First-principles data

PdGeS3 [C2/m, No. 12] by r2SCAN+rVV10 => band centre from the valence band top (filled shells, S 3p) -3.02 eV
CdTlBrCl2 [Cmcm, No. 63] by r2SCAN+rVV10 => band centre from the valence band top (filled shells, Br 4p) -1.85 eV, electrons per atom (filled shells, Cl 3p) 5.5, band centre from the valence band top (filled shells, Cl 3p) -1.83 eV